Simulation summary

Calculations on lithium at an interstitial site (Li_i) in alpha-Si3N4 with DD-RSH-CAM (remark: this charge state isn't settled) yield a distance from the Li atom to its nearest neighbour, N (charge -1) of 2.24 Å. With HSE06, we obtain for Li on B's site in h-BN (P63/mmc) a distance from the Li atom to its nearest neighbour, N (charge 0) of 1.94 Å, a displacement of the Li atom from the lattice site (charge 0) of 1.22 Å, a distance from the Li atom to its nearest neighbour, N (charge -1) of 1.79 Å, a displacement of the Li atom from the lattice site (charge -1) of 1.10 Å, a distance from the Li atom to its nearest neighbour, N (charge -2) of 1.75 Å and a displacement of the Li atom from the lattice site (charge -2) of 0.85 Å.